MoPt3Pd3 (P63/m), (0001) surface, 9.0 Å film | r²SCAN | computed E_gap 0.0 eV
FeAl6Ge2 (#189), (10-10) surface plane, 11.7 Å film | HSE | computed E_gap 0.0 eV
Co2Pt (#62) | HSE | computed E_gap 0.0 eV
Y2Ni2Sn (#71), (010) surface plane, 8.3 Å film | HSE | computed E_gap 0.0 eV
BaCF (#12), (010) surface plane, 6.5 Å film | HISS | computed E_gap 4.4 eV
Au2Ag6Sb (Immm), (010) surface, 17.4 Å film | HISS | computed E_gap 0.0 eV
LaPdZn2Si (#44), (010) surface plane, 8.6 Å film | rev-vdW-DF2 | computed E_gap 0.0 eV
SrAu2Ga2Sn (#164), (11-20) surface plane, 4.5 Å film | HSE12s | computed E_gap 0.0 eV
CeSn3S8 (#221) | HSE12s | computed E_gap 0.0 eV
BaSn2Te3 (#2), (010) surface plane, 14.0 Å film | HSE | computed E_gap 1.2 eV
Co5Cu (P-6m2), (11-20) surface, 4.9 Å film | HISS | computed E_gap 0.0 eV
Sc4NS (#12), (010) surface plane, 8.4 Å film | r²SCAN | computed E_gap 0.0 eV